Calculated properties

At the r2SCAN+rVV10 level, a shorted metal-ferroelectric-metal structure of Pca2_1 Hf0.5Zr0.5O2(001) with Ti-terminated TiN(111) as top and bottom electrodes (8 cation planes thick, ordered alloy, rock-salt TiN strained to fit the film, abrupt single-domain model, polarization counted from cubic fluorite, with 1/2 O removed for each outermost cation at its top interface, polarized away from the top interface, planes counted from the interface that the polarization points away from) (remark: not checked against measurements; the film became distorted at an interface) shows a plane-resolved DOS at E = EF in cation plane no. 7 of 0.057 per eV per cation and a plane-resolved DOS at E = EF in cation plane no. 8 of 0.33 per eV per cation.